DFT results

| Formula | Case | Method | Remark | Elastic constant C11 [GPa] | Elastic constant C22 [GPa] | Elastic constant C33 [GPa] | Elastic constant C23 [GPa] | Elastic constant C13 [GPa] | Elastic constant C12 [GPa] |
|---|---|---|---|---|---|---|---|---|---|
| Ca/W co-substituted Pca2₁ ZrO2 (Ca on 3.12% of cation sites, W on 3.12% of cation sites) | σ = 0, Zr30CaWO64 SQS (one configuration), monodomain, direction 1 = longest axis, direction 3 = +P defined from the fluorite structure | DFT-LDA | not checked against measurements | 383 | 381 | 360 | 129 | 122 | 157 |
| 12.5 cat% La-doped polar orthorhombic HfO2 (Pca21) with charge-compensating vacancies on 3.12% of the oxygen sites and dopants sequentially filling neighboring cation layers perpendicular to the c axis | 0 GPa, relaxed Hf28La4O62 supercell, single domain, 1-axis on the long axis, 3-axis on the polarization vector as defined from cubic fluorite | DFT-LDA | not checked against measurements; the polar phase is strongly distorted | 380 | 400 | 360 | 138 | 129 | 155 |